First-principles data

Ba2HfO4 in I4/mmm, No. 139
functional: an optimally tuned hybrid (PBE-based, with a spin-orbit correction)
theoretical excess of the least direct gap over the band gap, by the optimally tuned hybrid: 0.14 eV

MgS2O6 in P21/c, No. 14
functional: an optimally tuned hybrid (PBE-based)
theoretical excess of the least direct gap over the band gap, by the optimally tuned hybrid: 0.03 eV
tuned share of exact exchange at short range: 35.7 %
spread of the Wannier function that it's tuned on: 1.56 Å²

Li2TiN2 in C2/c, No. 15
functional: an optimally tuned hybrid (PBE-based)
theoretical excess of the least direct gap over the band gap, by the optimally tuned hybrid: 0.49 eV
tuned share of exact exchange at short range: 14.6 %
spread of the Wannier function that it's tuned on: 1.78 Å²

Sn5S2I6 in C2/m
functional: an optimally tuned hybrid (PBE-based, with a spin-orbit correction)
theoretical excess of the least direct gap over the band gap, by the optimally tuned hybrid: 0.02 eV

KLaSe2 in R-3m, No. 166
functional: an optimally tuned hybrid (PBE-based, with a spin-orbit correction)
theoretical excess of the least direct gap over the band gap, by the optimally tuned hybrid: 0.46 eV

2H-PbI2
functional: an optimally tuned hybrid (PBE-based, with a spin-orbit correction)
theoretical excess of the least direct gap over the band gap, by the optimally tuned hybrid: 0.00 eV

defect chalcopyrite ZnGa2S4 in I-4
functional: an optimally tuned hybrid (PBE-based, with a spin-orbit correction)
theoretical excess of the least direct gap over the band gap, by the optimally tuned hybrid: 0.00 eV

RbGaSnTe4 in I222, No. 23
functional: an optimally tuned hybrid (PBE-based, with a spin-orbit correction)
theoretical excess of the least direct gap over the band gap, by the optimally tuned hybrid: 0.28 eV